We ran DFT-HSE06 on Se-substituted polar orthorhombic HfO₂ (Pca2_1) with Se on 3.12% of the anion sites (σ = 0, Hf₃₂O₆₂Se₂ simulation cell, monodomain, direction 1 = longest axis, direction 3 = +P defined from the fluorite structure) (remark: not checked against measurements) and found that its elastic constant C11 is 361 GPa, its elastic constant C22 is 368 GPa, its elastic constant C33 is 365 GPa, its elastic constant C23 is 126 GPa, its elastic constant C13 is 102 GPa and its elastic constant C12 is 152 GPa.
When Al-doped polar orthorhombic Hf₀.₂₅Zr₀.₇₅O₂ (Pca2₁) with Al on 6.25% of cation sites and charge-compensating vacancies on 1.56% of O sites (fully relaxed, one Zr₂₃Hf₇Al₂O₆₃ special quasirandom structure (SQS), single-domain, x_1 along the long axis and x_3 along P, with P referenced to fluorite) is calculated with DFT (LDA) (remark: not checked against measurements), the elastic constant C11 is 349 GPa, the elastic constant C22 is 394 GPa, the elastic constant C33 is 395 GPa, the elastic constant C23 is 137 GPa, the elastic constant C13 is 113 GPa and the elastic constant C12 is 143 GPa.
We ran DFT-PBEsol on Ca and Nb co-doped wurtzite GaN (8.33% and 4.17% of cation sites, respectively) (cell and ions relaxed to zero stress, one Ga₄₂Ca₄Nb₂N₄₈ SQS cell, single ferroelectric domain) (remark: not checked against measurements) and found that its elastic constant C11 is 290 GPa, its elastic constant C12 is 123 GPa, its elastic constant C13 is 104 GPa, its elastic constant C33 is 295 GPa and its elastic constant C44 is 77 GPa.
We ran DFT-PBEsol on N-substituted o-HfO₂ (Pca2₁, polar) with N on 3.12% of anion sites and compensating vacancies on 1.56% of O sites (monodomain (001) epilayer, biaxial strain ε_∥ = -2%, Hf₃₂O₆₁N₂ cell, longest lattice axis as 1, direction of P from the fluorite parent as 3) (remark: not checked against measurements) and found that its elastic constant C11 is 455 GPa, its elastic constant C22 is 405 GPa, its elastic constant C33 is 431 GPa, its elastic constant C23 is 155 GPa, its elastic constant C13 is 146 GPa and its elastic constant C12 is 201 GPa.